First-principles data

reaction Ru(PhEt)* + O* → Ru(cyclo[C(CHCH3)CHCHCHCHCH])* + OH* on Ru(10-11), PhEt: ethylbenzene
functional: harmonic transition-state theory on rev-vdW-DF2
remark: this method missed its lab check on barriers; the barrier may be too low, as DFT didn't follow the whole path
log10(kf/s⁻¹) at 200 °C, per site at unit coverages: 0.9
log10(kf/s⁻¹) at 300 °C, per site at unit coverages: 3.0
log10(kf/s⁻¹) at 400 °C, per site at unit coverages: 4.5
log10 of the reverse rate constant in s⁻¹ at 300 °C, per site at unit coverages: 0.6

Pca2₁ ZrO2 with an uncompensated oxygen-vacancy concentration of 1.56% of the O sublattice, (001) film at +2% biaxial strain, Zr32O63 cell
functional: PBEsol
remark: not checked against measurements
orientationally averaged static dielectric constant, clamped cell: 28.9
through-thickness static dielectric constant at fixed strain: 29.4
orientationally averaged ε∞: 5.80
static relative permittivity εr along the long axis a at constant strain: 24.3
constant-strain static dielectric constant, b-axis component: 32.9
εc at fixed strain (static, polar axis): 29.4

gaseous Hf(MeCp)⁻, triplet, anion of: (methylcyclopentadienyl)hafnium
functional: r2SCAN-D4//ωB97X-D3(BJ)
remark: a ground state's spin is unsure; more diffuse functions might bind the anion more
singlet–triplet splitting ΔEST (singlet minus triplet, no ZPE): 0.32 eV

a free-standing (100) film of 8 cation layers cut from tetragonal (P42/nmc) HfO2, indexed on a 3.6 × 3.6 × 5.2 Å cell, with 3 H2O taken up on each face per 37 Å² cell
functional: r2SCAN+rVV10
remark: not checked against measurements; it may have no barrier to the lower form; some molecules are loosely bound and turn easily; sensitive to the arrangement of H; only metastable; the k-mesh can miss a band edge
bulk-referenced electron affinity (average of the two surfaces): 1.38 eV

(100) silicon with a 2×1 dimer reconstruction and every dimer atom singly Cl-terminated, etch step (*Si)2(*SiCl)SiCl + HF(g) → (*Si)2(*SiCl)SiF + HCl(g) (HF replacing Cl), 1.18 nm² cell
functional: r2SCAN+rVV10
remark: not checked against measurements
E_ads = E(surface + reactant) − E(surface) − E(reactant): -0.17 eV
reaction energy from separated reactants to separated products: -0.17 eV
ΔE_rxn from isolated reactants to adsorbed products (before desorption): -0.34 eV
desorption energy of the gas-phase product: 0.17 eV

gas-phase dissociative electron attachment e⁻ + YMe → Y + CH3⁻
functional: r2SCAN-D4//ωB97X-D3(BJ)
remark: not checked against measurements; an atom's spin-orbit lowering may be too small
0 K thermochemical limit for the reaction: 2.61 eV

methylated amorphous SiO2 with 2.8 Si-CH3/nm² and 1.4 OH/nm² (model of SiOCH), reaction OH* + APTES → C9H22NO3Si* + H2O (APTES = (3-aminopropyl)triethoxysilane), 1.45 nm² cell
functional: HSE06-D3(BJ)//r2SCAN+rVV10
remark: not checked against measurements; one patch of a glass that a learned potential made; the slab may have a lower form
ΔEr for forming the adsorbed products from the non-interacting reactants: -0.65 eV
reaction energy from the separated reactants to the separated products: -0.27 eV
desorption energy of the gaseous by-product: 0.39 eV

substitutional Mn at a lattice site 0.7 Å below the stepped Mo(321) surface
functional: RPBE on rescaled rev-vdW-DF2 geometries
remark: the same calculation in rev-vdW-DF2 missed its lab check on pure metals
substitution energy relative to an isolated Mn atom and bulk Mo: -3.21 eV

pair of neutral As and Sr atoms in vacuum, lowest electronic state found, spin-unrestricted
functional: scalar-relativistic r2SCAN
net number of unpaired spins at a separation of 0.3 Å: 1
net number of unpaired spins at a separation of 0.35 Å: 1
net number of unpaired spins at a separation of 0.45 Å: 1
net number of unpaired spins at a separation of 0.5 Å: 1
net number of unpaired spins at a separation of 0.6 Å: 3
net number of unpaired spins at a separation of 0.7 Å: 1

Si0.5Ge0.5(100)-(2×1):H with one H per dimer atom, surface Si atom (bonded to H and 3 Ge; level with the surface's top heavy atom)
functional: PBEsol ΔSCF on r2SCAN+rVV10 geometries
remark: one random arrangement of the alloy
Si 2p3/2 core-electron binding energy (CEBE) relative to vacuum after calibration to a single measured line: 104.25 eV
Si 2p3/2 binding energy shift relative to the substrate peak: 0.17 eV

COS on fluorinated alpha-Al2O3(0001) with 15.3 bridge-bonded F per nm², coverage 0.73 per nm², intact
functional: RPBE-D3//r2SCAN+rVV10
remark: not checked against measurements
E_ads (negative for stable adsorption): -0.20 eV

clean (100) surface of TiN, reaction Mo(NMe2)4 → C8H23MoN4* + H* (by C-H scission, on the surface's metal atoms; Mo(NMe2)4 = tetrakis(dimethylamido)molybdenum) at a full inhibitor layer of aniline (bound by aniline → C6H6N* + ½ H2; 4.5 per nm²), less one molecule per cell,, 1.78 nm² cell, gas at 10 Pa
functional: transition-state theory on optB88-vdW//r2SCAN+rVV10
remark: not checked against measurements; assumes that the H is carried off; from a constrained structure, not a true saddle; other bonds change too; with estimated vibrations
log10(net TOF / s⁻¹) at 150 °C, without competing reactions: -15.7
log10(net TOF / s⁻¹) at 250 °C, without competing reactions: -14.0
log10(net TOF / s⁻¹) at 350 °C, without competing reactions: -12.8

gas-phase reaction Si(CH3)3(OCH(CH2N(CH3)2)(CH3)) → CH3N(CH3)CH2CHCH2 + Si(CH3)3(OH)
functional: optB88-vdW//PBE0-D3(BJ)
remark: the same calculation in ωB97M-V missed its lab check on main-group barriers
activation enthalpy at 298 K (one step): 226.9 kJ/mol

hydroxylated monoclinic ZrO2(-111), with 4.5 bridging OH per nm², carrying the product of O-H* + MoO2Cl2 → O-MoO2Cl* + HCl, reaction MoO2Cl* + H2 → MoHO2* + HCl, 1.33 nm² cell, gas at 10 Pa
functional: transition-state theory on optB88-vdW//r2SCAN+rVV10
remark: not checked against measurements; the precursor's own reaction is doubtful
log10(net TOF / s⁻¹) at 150 °C, without competing reactions: -16.6
log10(net TOF / s⁻¹) at 250 °C, without competing reactions: -12.9
log10(net TOF / s⁻¹) at 350 °C, without competing reactions: -10.4
log10(net TOF / s⁻¹) at 450 °C, without competing reactions: -8.6

Si3N4 on polar-face GaN, N vacancy (charge -1; 5.5 Å into the amorphous Si3N4 from the interface at the Ga face (0001) of GaN; nearest its centre are Si at 1.3 Å, N at 2.5 Å and N at 2.5 Å) in a stack
functional: PBEsol on HSE06 geometries
remark: atoms' shifts narrowly missed their lab check; one small model of the interface; includes a wider rearrangement of the stack; atoms move off their sites; a bond of the stack has broken
Si 2p ΔBE due to the defect (initial state, single atom, r = 3.3 Å from the defect centre): -0.68 eV
N 1s ΔBE due to the defect (initial state, single atom, r = 3.6 Å from the defect centre): -0.68 eV
Si 2p ΔBE due to the defect (initial state, single atom, r = 3.6 Å from the defect centre): 0.06 eV
Si 2p ΔBE due to the defect (initial state, single atom, r = 3.7 Å from the defect centre): -0.64 eV
Si 2p ΔBE due to the defect (initial state, single atom, r = 4.0 Å from the defect centre): -1.27 eV

(0001) face of AlN with three quarters of its outermost aluminum atoms bound to NH2 and the remainder to NH3, C atom (in C5HF6O2, which has no bond to the surface; bonded to H and 2 C) of reacted hexafluoroacetylacetone (enol) (split into C5HF6O2 (with no bond to the surface) and H (on N)), coverage 1.00 per nm²
functional: PBEsol ΔSCF on r2SCAN+rVV10 geometries
remark: not checked against measurements; the slab has an unscreened polarization field; other products may be lower
chemical shift ΔEb of the C 1s binding energy relative to the C site bonded to H and 2 C in gas-phase hfacH: -3.61 eV

pair of neutral K and Pt atoms in vacuum, lowest electronic state found, classical scattering by the repulsive part of the potential, by centre-of-mass energy
functional: scalar-relativistic ωB97M-V
remark: not checked against measurements
σm at 100 eV: 4.24 Å²
σm at 300 eV: 2.69 Å²
σm at 1000 eV: 1.50 Å²
σm at 3000 eV: 0.783 Å²

unpassivated Rh(111) surface, reaction GaMe3 → GaMe2* + Me* (dissociative adsorption), 0.99 nm² cell
functional: r2SCAN+rVV10
remark: this method missed its lab check on barriers; no saddle was found; r2SCAN+rVV10's magnetism here may be an artefact
Ea (relative to the path's starting point): 0.00 eV

CuAl2 in I4/mcm, (211) facet, outer planes as cut: Al/Al/Al/Cu at depths of 0.0/0.1/0.4/0.7 Å, axes: 6.0 × 6.0 × 4.9 Å
functional: rev-vdW-DF2
remark: not checked against measurements
E_vac − EF: 4.41 eV

wurtzite GaN in P63mc, complex of a Si-for-Ga substitution and a N interstitial, charge 0, atom: Ga with 4 N at 1.84 to 1.95 Å, 2.7 Å from the defect
functional: PBEsol ΔSCF on r2SCAN geometries
remark: such values missed their lab check, which had only other elements
Ga 2p core-level shift relative to the perfect crystal: -0.43 eV

pair of neutral Na and Te atoms in vacuum, lowest electronic state found, classical scattering by the repulsive part of the potential, by centre-of-mass energy
functional: scalar-relativistic MP2
remark: not checked against measurements
σm at 100 eV: 3.65 Å²
σm at 300 eV: 2.21 Å²
σm at 1000 eV: 1.09 Å²

bare TiN(100) surface versus an amorphous SiO2 surface with 4.1 OH per nm², initial uptake of (2,4-dimethylpentadienyl)(ethylcyclopentadienyl)ruthenium after the inhibitor 3-hexyne (100 Pa; a full layer wherever it stays), precursor at 10 Pa
functional: transition-state theory on r2SCAN+rVV10 (no better than guessing on published processes)
remark: this method missed its lab check on sticking probabilities; first steps on ideal surfaces, not a film's selectivity; one patch of a glass that a learned potential made; the limits are for a further step that takes 1 s or no time; the slab has a lower form; this approach missed its lab check on selectivity; uptake on SiO2 is rough; uptake on TiN(100) is rough
lower limit of the base-10 logarithm of the rate of uptake on TiN(100) relative to that on SiO2 at 150 °C: -55.1
upper bound on log10(r_TiN(100)/r_SiO2) at 150 °C: -47.3

dissociation of Al(N(CH3)2)3F* into Al(N(CH3)2)2F* and N(CH3)2* on Al-terminated Al3Ti(110)
functional: rev-vdW-DF2
remark: this method missed its lab check
energy barrier for the surface reaction from the adsorbed initial state: 0.45 eV

YNiAl in P-62m, r2SCAN structure
functional: LAK + Boltzmann transport with a constant mean free path
remark: not checked against measurements
transverse orbital magnetoresistance ratio averaged over three axes for field times mean free path of 100 T nm: 2.4 %
transverse orbital magnetoresistance ratio averaged over three axes for field times mean free path of 1000 T nm: 58 %
longitudinal orbital magnetoresistance Δρ/ρ at Bℓ = 100 T nm, averaged over three axes: 1.3 %
longitudinal orbital magnetoresistance Δρ/ρ at Bℓ = 1000 T nm, averaged over three axes: 27 %